DFT-LDA predicts that polar orthorhombic (Pca21) Hf0.5Zr0.5O2 with Al on 6.25% of the cation sites and Ta on 6.25% of the cation sites (one Hf14Zr14Al2Ta2O64 quasi-random supercell as a single-domain (001) film, equibiaxial strain of -2%, Voigt axes set with 1 on the long axis and 3 on the polarization vector counted from the fluorite structure) (remark: not checked against measurements) has a d33,f (clamped film, out-of-plane) of -2.59 pm/V.
r²SCAN+rVV10 predicts that orthorhombic (oIII, Pca2_1) Hf0.5Zr0.5O2 with 1.56% of its oxygen sites left vacant without charge compensation (one Hf16Zr16O63 quasi-random supercell as a single-domain (111) film, equibiaxial strain of +2%, Voigt axes set with 1 on the long axis and 3 on the polarization vector counted from the fluorite structure) (remark: not checked against measurements) has a d33,f (clamped film, out-of-plane) of -1.39 pm/V.
GGA-PBEsol gives Pca2₁ ZrO2 ((001) film, equibiaxial strain 0%, single domain, long axis labelled 1, polarization axis labelled 3 with its sense taken from the fluorite parent) (remark: not checked against measurements) a d33,f (clamped film, out-of-plane) of -4.30 pm/V.
r²SCAN gives wurtzite AlN with 8.33% Y on the cation sublattice ((0001) film, +1% epitaxial strain, one Al44Y4N48 SQS supercell, single-domain state) (remark: the same calculation in r2SCAN+rVV10 missed its lab check) a d33,f (clamped film, out-of-plane) of 6.03 pm/V.
r²SCAN gives polar orthorhombic (Pca21) HfO2 with Y on 6.25% of the cation sites and compensating vacancies on 1.56% of the O sites ((111) film at +2% biaxial strain, one quasi-random Hf30Y2O63 cell, single domain, axis 1 the long one and 3 along the polarization as counted from fluorite) (remark: not checked against measurements) a d33,f (clamped film, out-of-plane) of -0.29 pm/V.
r²SCAN+rVV10 gives polar orthorhombic (Pca21) HfO2 with La on 6.25% of the cation sites and compensating vacancies on 1.56% of the O sites ((001) film at +1% biaxial strain, one quasi-random Hf30La2O63 cell, single domain, axis 1 the long one and 3 along the polarization as counted from fluorite) (remark: not checked against measurements) a d33,f (clamped film, out-of-plane) of -4.91 pm/V.
GGA-PBEsol predicts that wurtzite GaN with 8.33% Gd on the cation sublattice ((0001) film, +2% epitaxial strain, one Ga44Gd4N48 SQS supercell, single-domain state) (remark: the same calculation in r2SCAN+rVV10 missed its lab check) has a d33,f (clamped film, out-of-plane) of 4.66 pm/V.
GGA-PBEsol predicts that AlN (wurtzite), Ca content 16.7% and Hf content 16.7% of cation sites ((0001) film, -1% epitaxial strain, one Al32Ca8Hf8N48 SQS supercell, single-domain state) (remark: the same calculation in r2SCAN+rVV10 missed its lab check) has a d33,f (clamped film, out-of-plane) of 7.15 pm/V.
GGA-PBEsol gives Pca2₁ Hf0.5Zr0.5O2 (one Hf16Zr16O64 quasi-random supercell as a single-domain (011) film, equibiaxial strain of -1%, Voigt axes set with 1 on the long axis and 3 on the polarization vector counted from the fluorite structure) (remark: not checked against measurements) a d33,f (clamped film, out-of-plane) of -1.21 pm/V.
GGA-PBEsol gives wurtzite ZnO with 25% Ca on the cation sublattice ((0001) film, -1% epitaxial strain, one Zn36Ca12O48 SQS supercell, single-domain state) (remark: the same calculation in r2SCAN+rVV10 missed its lab check) a d33,f (clamped film, out-of-plane) of 9.87 pm/V.